First-principles data

r²SCAN+rVV10 gives a capacitor at V = 0 (film: wurtzite Al₀.₈₆B₀.₁₄N (0001), both electrodes: TaN (111) with N termination) (8 cation planes thick, ordered alloy with zigzag chains of the rarer cation, rock-salt TaN strained to fit the film, single domain, at the interface that the polarization points away from) (remark: not checked against measurements; an electrode reconstructed; an interface reacted) a density of atomic contacts across the interface between film-side Al and electrode-side Ta of 16.1 per nm², a length of the shortest contact between aluminum in the film and tantalum in the electrode of 2.82 Å and an average contact length d_avg from aluminum in the film to tantalum in the electrode of 3.25 Å.